Simulation summary

| Compound | Symmetry | System | Theory | Remark | Result |
|---|---|---|---|---|---|
| orthorhombic CaLaGa3O7 | No. 35 | - | DFT-r2SCAN | signs depend on the cell's orientation | second-harmonic coefficient (d31) 0.25 pm/V; second-harmonic coefficient (d33) 0.19 pm/V; second-harmonic coefficient (d32) -0.13 pm/V |
| FeU2S5 | C2/c | - | DFT-r2SCAN | - | vibrational free energy (50 K) 34 meV/atom; vibrational free energy (100 K) 30 meV/atom; vibrational free energy (200 K) 12 meV/atom; vibrational free energy (298 K) -17 meV/atom; vibrational free energy (600 K) -147 meV/atom; vibrational free energy (1000 K) -378 meV/atom |
| Cu2CrS4 | I-42m | - | DFT-r2SCAN | - | powder d 88.5 pm/V; largest d with pump and harmonic polarised alike 121 pm/V; Miller ratio 0.174 pm/V |
| monoclinic Er(OH)2Cl | No. 11 | conduction-band electrons | r²SCAN + SOC | - | Seebeck coefficient at 600 K (doping 1e+18 per cm³) -595 μV/K; Seebeck coefficient at 600 K (doping 1e+19 per cm³) -397 μV/K; Seebeck coefficient at 600 K (doping 1e+20 per cm³) -209 μV/K; Seebeck coefficient at 600 K (doping 1e+21 per cm³) -75 μV/K |
| orthorhombic Cu3TaTe2Se2 | No. 35 | - | r²SCAN+rVV10 | - | theoretical band gap 1.31 eV |
| cubic Mg4P6ON12 | No. 217 | - | DFT-r2SCAN | - | nearest neighbours (P–N) 1.63 Å; nearest neighbours (Mg–N) 2.08 Å; nearest neighbours (Mg–O) 2.08 Å |
| AgAl5Te8 | P-42m | - | HSE06 + SOC | - | undoped Seebeck coefficient (a, 900 K) -132 μV/K; undoped Seebeck coefficient (c, 900 K) -991 μV/K |
| monoclinic Fe2V(PO4)3 | No. 15 | - | r²SCAN+U | - | rms displacement at 298 K (Fe, a) 0.068 Å; rms displacement at 298 K (Fe, b) 0.078 Å; rms displacement at 298 K (Fe, c) 0.071 Å; rms displacement at 298 K (V, a) 0.065 Å; rms displacement at 298 K (V, b) 0.073 Å; rms displacement at 298 K (V, c) 0.065 Å |